DFT results

At the DFT (LDA) level, AlMn₂Si (P4/mmm, #123) shows a magnetic moment of 0.64 μB/atom.

At the DFT (LDA) level, germanium replacing aluminum (site 1 of 3) in Al₅GaN₅P (R3, #146) (on 1 of 10 sublattice sites) (remark: doubtful) shows a net spin moment of the cell of 0.000 μB and a largest spin moment on one atom of 0.000 μB.

At the hybrid DFT (HSE06) level, the (110) surface plane of In₄ZrSc₅ (P4/mmm, #123) (slab thickness = 7.0 Å) shows a calculated band gap of 0.00 eV.

According to DFT (r2SCAN), neutral antisite ruthenium on the yttrium sublattice (8-fold site) in NiRu₂Y₃ (P4/mmm, #123) (24 atoms/cell) has a density of states within about 0.4 eV of the Fermi level of 0.589 states/eV per atom, a spin polarisation near the Fermi level of -2.81 %, a net spin moment of the cell of 3.368 μB and a largest spin moment on one atom of 1.524 μB.

At the DFT (r2SCAN) level, the (100) surface plane of Zn₄Sr₂Ba (Immm, #71) (slab thickness = 6.6 Å) shows a surface energy of 0.60 J/m2.

At the EAM (force field) level, Al₃PtTa₂ (P6₃/mmc, #194) (remark: doubtful: it relaxed to a cell whose proportions differ from the given one's by over 8%) shows an elastic constant C44 of 21.72 GPa, a Poisson's ratio (Hill average) of 0.403, a longitudinal speed of sound in a polycrystal of 4.041 km/s, a transverse speed of sound in a polycrystal of 1.627 km/s and an elastic Debye temperature of 214.0 K.

At the DFT (r2SCAN) level, the (010) surface plane of Mo₆WNb₃ (P2₁/m, #11) (slab thickness = 8.9 Å) shows a mean distance to the nearest neighbour of 2.677 Å, a distance between the film's outermost nuclei of 6.743 Å and a shortest distance between two atoms of 2.621 Å.

At the DFT (PBEsol) level, nitrogen replacing oxygen in AgRbO₂ (C2/c, #15) (on 1 of 16 sublattice sites) shows a substitution energy of 3.67 eV.

At the DFT (PBEsol) level, Br substituting for Se in Hg2Zn2S3Se (Cm) (1 in 4) shows a substitution energy of 0.52 eV.

At the DFT (r2SCAN) level, the (110) surface of Pb2Ti3O8 (C2/m) (16.0 Å film) shows a calculated smallest direct gap of 2.504 eV.

According to hybrid DFT (HSE06), a neutral Mo vacancy in Nb2WMo (P4/mmm) (32-atom cell) has a density of states within about 0.4 eV of the Fermi level of 0.620 states/eV per atom.

According to HISS, the (110) surface of RuIr3 (P4/mmm) (5.7 Å film) has a work function of 5.31 eV.

At the DFT (r2SCAN) level, oxygen replacing nitrogen (site 2 of 8) in Al₃InN₄ (Pm, #6) (on 1 of 16 sublattice sites) shows a lattice constant a of 7.542 Å, a lattice constant b of 3.185 Å, a lattice constant c of 7.756 Å, a mean distance from the doped site to its 4 nearest neighbours of 2.061 Å and a change in volume per atom of 0.638 %.

According to hybrid DFT (HSE06), silicon replacing germanium (next to 4 Ir and 5 Ni) in Ni₃IrGe₂ (Pmc2₁, #26) (on 1 of 8 sublattice sites) has a density of states within about 0.4 eV of the Fermi level of 0.214 states/eV per atom.

According to DFT (LDA), Zn substituting for Pd (site 4 of 4) in RhPt4Pd7 (P-3m1) (3.57% Zn) has a density of states within about 0.4 eV of the Fermi level of 1.601 states/eV per atom.

According to Stillinger-Weber (force field), Cd2HgSe2Te (P3m1) has a lowest optical phonon at the zone centre (negative if imaginary) of 42.49 cm⁻¹.